compound; symmetry; method; second-order elastic constant C44 [GPa]; Poisson's ratio from the Hill-averaged bulk and shear moduli; longitudinal sound speed in the polycrystalline material [km s⁻¹]; polycrystalline shear wave velocity [km s⁻¹]; Debye characteristic temperature from elastic data [K]
TiAl8; I4/mmm; PET-OMat-S (machine-learned potential); 28.09; 0.426; 6.025; 2.167; 288.8